Computed values

Formula & Space group & Case & Theory & Result \\
\hline
hafnium metal & P6$_{3}$/mmc, No. 194 & substitutional Fe (Fe$_\text{Hf}$) & DFT (r2SCAN) & magnetic moment of Fe 3.14 μB; relaxation volume -9.0 Å³; shortest Fe-Hf distance 3.07 Å \\
molybdenum monocarbide & P$\bar{6}$m2, No. 187 & Fe diffusion by exchange with a vacancy, on the Mo sublattice, in a pair with one Mo vacancy & RPBE on r²SCAN geometries & magnetic moment of Fe (at the transition state) 1.06 μB \\
dititanium nitride & P4$_{2}$/mnm, No. 136 & Fe diffusion by exchange with a vacancy, on the Ti sublattice, in a pair with one Ti vacancy & RPBE on r²SCAN geometries & magnetic moment of Fe (at the transition state) 1.76 μB \\
titanium & P6$_{3}$/mmc, No. 194 & Fe diffusion by exchange with a vacancy, on the Ti sublattice, in a pair with one Ti vacancy & RPBE on r²SCAN geometries & magnetic moment of Fe (at the transition state) 2.15 μB \\
hafnium(IV) carbide & Fm$\bar{3}$m, No. 225 & Fe$_\text{i}$ diffusion & optB86b-vdW on r²SCAN geometries & magnetic moment of Fe (at the transition state) 0.9 μB \\
nickel monosilicide & Pnma, No. 62 & one extra Fe atom, having replaced one Ni by kick-out, that Ni pushed off its site & optB86b-vdW on r²SCAN geometries & magnetic moment of Fe 0 μB \\